Q: What does HSE give for a Si dangling bond (backed by three Si) near the interface of SiO2 on Si0.75Ge0.25(001) strained to Si (0.8 Å into the Si0.75Ge0.25 from interface 2, total charge -1, reaction: Si-H + H in a bond of the channel → bare Si + H2) (remark: one path at one site in one model; the bonds that change differ from those named; this method missed its lab check)?
A: The energy of the transition state relative to the neutral dangling bond alone, H2 in the gas and an electron at the conduction edge of Si0.75Ge0.25 is 0.98 eV.

Task: estimate the harmonic transition-state theory on r²SCAN+rVV10//rev-vdW-DF2 result for the reaction Ni(CH2CHCH2)(Cp)* → Ni(CH2CHCH2)* + (Cp)* on Ni/Si-terminated NiSi(010) (axes b < a < c) (remark: the same calculation in rev-vdW-DF2 missed its lab check on barriers; the path may rise further; only an estimate, as no saddle converged).
Answer: log10 of the forward rate constant in s⁻¹ at 200 °C 11.1, log10 of the forward rate constant in s⁻¹ at 300 °C 11.4, log10 of the forward rate constant in s⁻¹ at 400 °C 11.5, log10(k_rev/s⁻¹) at 300 °C, per site at unit coverages -9.4 and log10 of the reactive sticking coefficient at 300 °C 0.0

Task: estimate the GGA-PBEsol result for Fe [Im-3m] (in shear on (110) along [1-11], other stresses relaxed).
Answer: net magnetic moment of the 1-atom cell under a shear strain of 17.5% 2.18 μB and net magnetic moment of the 1-atom cell under a shear strain of 21% 2.2 μB

Q: What does transition-state theory with Eckart tunneling on PW6B95-D3(BJ)//ωB97X-D3(BJ) give for the gas-phase reaction Ru(chd)(CO)2 + HOSiH2OSiH2OH → RuH(OSiH2OSiH2OH)(chd)(CO)2 (second reactant: a molecular model of a pair of neighbouring silanols; surface modeled: silica; chd: 1,3-cyclohexadiene) (remark: not checked against measurements; a proton relay through the neighboring OH wasn't searched, and can be far lower)?
A: The log10 k_HPL at 100 °C (k in cm³/molecule/s) is -26.7, the log10 k_HPL at 200 °C (k in cm³/molecule/s) is -24.7, the log10 k_HPL at 300 °C (k in cm³/molecule/s) is -23.3 and the log10 k_HPL at 400 °C (k in cm³/molecule/s) is -22.3.

Q: What does r²SCAN give for rhombohedral Al2O3 [#167] (corundum-type, under uniaxial compressive stress along [10-10])?
A: The ε_trans (⊥ load, ⊥ [-12-10]) at ε_axial = −0.8% is 0.1 %, the ε_trans (⊥ load, ⊥ [-12-10]) at ε_axial = −2% is 0.4 %, the ε_trans (⊥ load, ⊥ [-12-10]) at ε_axial = −4% is 0.8 %, the ε_trans (⊥ load, ⊥ [-12-10]) at ε_axial = −6% is 1.2 %, the ε_trans (⊥ load, ⊥ [-12-10]) at ε_axial = −8% is 1.7 % and the ε_trans (⊥ load, ⊥ [-12-10]) at ε_axial = −10% is 2.3 %.

Task: estimate the rev-vdW-DF2 result for a 2-atom Pd cluster on bare monoclinic HfO2(-111) (lowest form found, unreacted with the surface) (remark: the same calculation in r2SCAN+rVV10 missed its lab check).
Answer: cluster binding energy per atom vs. separated adatoms on the surface (positive = bound) 0.14 eV, dissociation energy for loss of one atom as an isolated adatom 0.29 eV, excess energy per atom relative to the bulk metal 1.83 eV and average energy per atom needed to remove all atoms of the cluster from the surface to vacuum as free atoms 2.20 eV

Q: What does r²SCAN give for Sn-doped, O-deficient polar orthorhombic Pca2_1 HfO2 with Sn on 6.25% of cation sites and uncompensated vacancies on 3.12% of O sites (stress-free cell, one SQS of composition Hf30Sn2O62, uniform +P to -P reversal, polar ↔ spacer layers) (remark: not checked against measurements; another path to the same state is lower)?
A: The ferroelectric switching barrier is 69.4 meV per formula unit.

Q: What does optB88-vdW//rev-vdW-DF2 give for adsorbed cyclo[C(C(CH2)(CH3))CHCHC(CH3)CHCH] on the Ru(0001) surface (remark: the same calculation in rev-vdW-DF2 missed its lab check)?
A: The E_ad (negative = bound) is -3.63 eV and the formation energy with CH4(g) and H2(g) as reference states is 6.22 eV.